Calculated properties

## Sn4TeSe7 (R3m, #160)
DFT (r2SCAN) results
compression modulus: 36 GPa

## SnBi4As3 (0001) surface (R3m, #160)
DFT (r2SCAN) results
surface energy: 0.1 J/m^2

## PbBi2O4 (R-3m, #166)
HSE06+D3 results
mean atomic volume: 19 Å³/atom

## spinel zinc ferrite (100) surface (Fd-3m, #227)
r²SCAN+U results
remark: may be polar
surface energy: 1.5 J/m^2

## beryllium sulfide (P6_3mc, #186)
DFT (r2SCAN) results
net magnetic moment μ: 0.0 μB/atom

## Ni2Be2Si (02-21) surface (P3m1, #156), nonmagnetic calculation
DFT (r2SCAN) results
surface energy: 2.2 J/m^2

## Ti2SiTe2 (R-3m, #166), spin-orbit: if heavy
the bands' velocities (r²SCAN, with PBEsol's spin-orbit correction) results
r²SCAN intraband plasma frequency with spin-orbit coupling correction, if any: 3.25 eV

## InGa3O6 (R-3, #148)
DFT (r2SCAN) results
mass density: 6.72 g/cm³
ΔE vs. competing phases: 47 meV per atom
cohesive energy: 4.78 eV atom⁻¹

## CaSnN2 (I4_1/amd, #141)
r²SCAN+rVV10 results
mass density: 5.87 g/cm³
ΔE vs. competing phases: 102 meV per atom
cohesive energy: 4.42 eV atom⁻¹

## LiPtSb (P6_3/mmc, #194)
DFT (r2SCAN) results
mean atomic volume: 18 Å³/atom

## KZr2Ni2Bi3 (P-3m1, #164)
DFT (r2SCAN) results
mean atomic volume: 26 Å³/atom

## LiLaGaNbN4 (P3_1, #144)
DFT (r2SCAN) results
calculated Kane energy at the minimum direct band gap: 0.01 eV